First-principles data

At the DFT (r2SCAN) level, trigonal Pb<sub>2</sub>Ag<sub>5</sub>O<sub>6</sub> in #162 shows a ħω_p (intraband, unscreened) of 2.43 eV, a minimum unscreened plasma energy over polarizations of 1.96 eV, a lowest plasmon frequency of 0.95 eV, an interband absorption edge of 1.76 eV, a width Δ(ħω) of the transparency band above the plasmon of 0.81 eV and a total solar absorptance of an opaque surface of 74 %. According to DFT (r2SCAN), tetragonal InCa<sub>8</sub> in #139 has a ħω_p (intraband, unscreened) of 2.98 eV, a minimum unscreened plasma energy over polarizations of 2.89 eV, a lowest plasmon frequency of 9.16 eV, a quasi-static Q<sub>LSPR</sub> (−ε<sub>1</sub>/ε<sub>2</sub>) at 633 nm of 1.4, a total solar absorptance of an opaque surface of 32 % and a light transmittance τ<sub>v</sub> of a 10 nm layer of 55 %.